At the PBEsol level, PbHg3Se4 (P-43m) shows a polycrystalline longitudinal elastic wave velocity vl of 2.682 km s⁻¹, a vt (polycrystal) of 0.896 km s⁻¹ and a Debye temperature from elastic constants of 96.30 K.